Calculated properties

Q: What does PBEsol on HSE06 geometries give for a Zn atom occupying a Si lattice site (Zn_Si) in zincblende SiGe (F-43m) (an ordered alloy, charge -1, spin 1/2, about Cs symmetry, nucleus: Si with 4 Ge at 2.40 to 2.41 Å, 6.08 Å from the atom with the most spin) (remark: probably depends on the cell's size)?
A: The integrated spin magnetization in the atom's Voronoi volume is 0.020 electrons.

Task: estimate the HSE06 result for the vacancy-Hf pair (V_O–Hf_La) in hexagonal La2O3 (P-3m1) (charge 0, spin 1/2, on the O site with 4 La at a mean 2.39 Å, about Cs symmetry, nucleus: La with 7 O at 2.36 to 2.69 Å, 3.9 Å from the atom with the most spin, mean of 2 alike) (remark: this charge is never the stable one).
Answer: integrated spin magnetization in the atom's Voronoi volume 0.005 electrons, d-orbital spin population in the atom's PAW sphere 0.003 electrons and f component of the site's PAW-sphere spin magnetisation 0.001 electrons

Task: estimate the HSE06 result for the N-Ta pair (N_i–Ta_Hf) in monoclinic HfO2 (charge -3, spin 1/2, about C1 symmetry, nucleus: Hf with 7 O at 2.04 to 2.24 Å, 3.48 Å from the atom with the most spin).
Answer: integrated spin magnetization in the atom's Voronoi volume 0.006 electrons and d-orbital spin population in the atom's PAW sphere 0.005 electrons

Task: estimate the r²SCAN on HSE06 geometries result for the La-La pair (La_Al–La_Al) in α-Al2O3 (R-3c) (charge +1, spin 1/2, about C1 symmetry, nucleus: La with 10 O at 2.15 to 3.01 Å, part of the defect, 4.11 Å from the atom with the most spin).
Answer: integrated spin magnetization in the atom's Voronoi volume 0.034 electrons

Task: estimate the DD-PBE0 on HSE06 geometries result for the vacancy-Al pair (V_C–Al_Si) in zincblende SiC (3C polytype, charge 0, spin 1/2, about Cs symmetry, nucleus: Si with 4 C at 1.88 to 1.90 Å, 3.04 Å from the atom with the most spin).
Answer: integrated spin magnetization in the atom's Voronoi volume 0.014 electrons

Q: What does r²SCAN on HSE06 geometries give for S on O's site in HfZrO4 (Pc) (polar orthorhombic phase, Hf and Zr in alternate (001) planes, charge +1, spin 1/2, on the O site with 2 Hf and 1 Zr at a mean 2.11 Å, about C1 symmetry, nucleus: O with 2 Hf at 2.07 to 2.20 Å and 1 Zr at 2.17 Å, 2.6 Å from the atom with the most spin) (remark: this charge is never the stable one)?
A: The integrated spin magnetization in the atom's Voronoi volume is 0.108 electrons.

Task: estimate the HSE06 result for a Cr atom occupying a B lattice site (Cr_B) in c-BN (charge -1, spin 2, about Cs symmetry, nucleus: B with 4 N at 1.50 to 1.59 Å, 2.59 Å from the atom with the most spin).
Answer: integrated spin magnetization in the atom's Voronoi volume 0.013 electrons, local s-channel spin population (PAW-sphere projection) 0.002 electrons and site-projected net spin of p character (PAW sphere) 0.005 electrons

Task: estimate the PBEsol on HSE06 geometries result for an Ir atom occupying a Sn lattice site (Ir_Sn) in cassiterite (SnO2) (charge +1, spin 1, about D2h symmetry, nucleus: Ir with 6 O at 1.94 to 1.97 Å, part of the defect and with the most spin).
Answer: integrated spin magnetization in the atom's Voronoi volume 1.040 electrons

Task: estimate the r²SCAN on HSE06 geometries result for interstitial Rh (Rh_i) in wurtzite GaN (P6_3mc) (charge +2, spin 1/2, about Cs symmetry, nucleus: Rh with 6 N at 2.15 to 2.41 Å and 6 Ga at 2.29 to 2.72 Å, part of the defect and with the most spin).
Answer: integrated spin magnetization in the atom's Voronoi volume 0.651 electrons

Task: estimate the PBEsol on HSE06 geometries result for a Cr atom occupying a Zr lattice site (Cr_Zr) in monoclinic ZrO2 (P2_1/c) (charge -1, spin 3/2, about C1 symmetry, nucleus: Zr with 7 O at 2.05 to 2.31 Å, 3.3 Å from the atom with the most spin).
Answer: integrated spin magnetization in the atom's Voronoi volume 0.009 electrons

Task: estimate the HSE06 result for a Ni atom occupying a Hf lattice site (Ni_Hf) in zircon-type HfSiO4 (charge -2, spin 1, about C2v symmetry, nucleus: Si with 4 O at 1.61 to 1.64 Å, 3.45 Å from the atom with the most spin, mean of 2 alike).
Answer: integrated spin magnetization in the atom's Voronoi volume 0.002 electrons, local s-channel spin population (PAW-sphere projection) 0.001 electrons, site-projected net spin of p character (PAW sphere) 0.001 electrons and d-orbital spin population in the atom's PAW sphere 0.001 electrons

Task: estimate the r²SCAN on HSE06 geometries result for the Bi-Au pair (Bi_Si–Au_Si) in diamond cubic Si (Fd-3m) (charge +1, spin 3/2, about C3v symmetry, nucleus: Si with 3 Si at 2.34 Å and 1 Bi at 2.62 Å, 4.41 Å from the atom with the most spin, mean of 3 alike) (remark: the ground state is unsure).
Answer: integrated spin magnetization in the atom's Voronoi volume 0.059 electrons

Q: What does PBEsol on HSE06 geometries give for interstitial Ta in zinc-blende GaAs (F-43m) (charge +2, spin 3/2, about Td symmetry, nucleus: Ga with 4 As at 2.44 to 2.48 Å, 4.72 Å from the atom with the most spin, mean of 12 alike)?
A: The integrated spin magnetization in the atom's Voronoi volume is 0.011 electrons.

Q: What does r²SCAN on HSE06 geometries give for B on C's site next to Si on C's site in C (Fd-3m) (charge 0, spin 1/2, about C3v symmetry, nucleus: Si with 3 C at 1.73 Å and 1 B at 1.83 Å, part of the defect, 1.83 Å from the atom with the most spin)?
A: The integrated spin magnetization in the atom's Voronoi volume is 0.173 electrons.

Q: What does r²SCAN on HSE06 geometries give for Tc on the Ga site in gallium monophosphide (GaP) (charge -1, spin 1/2, about C3v symmetry, nucleus: P with 1 Tc at 2.29 Å and 3 Ga at 2.34 to 2.37 Å, 2.29 Å from the atom with the most spin, mean of 3 alike)?
A: The integrated spin magnetization in the atom's Voronoi volume is 0.028 electrons.

Task: estimate the PBEsol on HSE06 geometries result for the vacancy-S pair (V_In–S_P) in zincblende InP (F-43m) (charge 0, spin 1, about Cs symmetry, nucleus: In with 4 P at 2.54 to 2.57 Å, 2.56 Å from the atom with the most spin, mean of 2 alike) (remark: the ground state is unsure).
Answer: integrated spin magnetization in the atom's Voronoi volume 0.007 electrons

Q: What does PBEsol on HSE06 geometries give for the vacancy-Si pair (V_N–Si_Al) in 2H-AlN (charge -1, spin 1/2, about Cs symmetry, nucleus: Si with 3 N at 1.83 to 1.87 Å, part of the defect, 2.78 Å from the atom with the most spin)?
A: The integrated spin magnetization in the atom's Voronoi volume is 0.081 electrons.

Q: What does r²SCAN on HSE06 geometries give for C on Ge's site next to N on Ge's site in diamond-cubic Ge (Fd-3m) (at the measured lattice, charge 0, spin 1/2, about C3v symmetry, nucleus: Ge with 1 C at 1.99 Å and 3 Ge at 2.47 to 2.50 Å, 1.99 Å from the atom with the most spin, mean of 3 alike)?
A: The integrated spin magnetization in the atom's Voronoi volume is -0.015 electrons.

Task: estimate the HSE06 result for the Sn-S pair (Sn_Si–S_O) in α-quartz SiO2 (charge +3, spin 1/2, about C1 symmetry, nucleus: Si with 4 O at 1.57 to 1.75 Å, 2.95 Å from the atom with the most spin).
Answer: integrated spin magnetization in the atom's Voronoi volume 0.002 electrons and d-orbital spin population in the atom's PAW sphere 0.001 electrons